{"formula": "MoAu3", "sg": "R-3m, no. 166", "case": "at the lattice parameters of MoPd3", "xc": "EAM (force field)", "remark": "without LO-TO splitting", "maximum zone-center phonon frequency (no LO-TO splitting) [cm⁻¹]": 196}
{"formula": "Co3CuAl4", "sg": "P4/mmm, no. 123", "xc": "GGA-PBEsol", "remark": "without LO-TO splitting", "maximum zone-center phonon frequency (no LO-TO splitting) [cm⁻¹]": 405}
{"formula": "Cs2BiOF5", "sg": "I4mm", "case": "on the lattice of Cs2VOF5", "xc": "r²SCAN", "remark": "without LO-TO splitting", "maximum zone-center phonon frequency (no LO-TO splitting) [cm⁻¹]": 695}
{"formula": "AgCr4NiS8", "sg": "F-43m, no. 216", "case": "at the lattice parameters of AgCr4NiSe8", "xc": "GGA-PBEsol", "remark": "doubtful; without LO-TO splitting", "maximum zone-center phonon frequency (no LO-TO splitting) [cm⁻¹]": 328}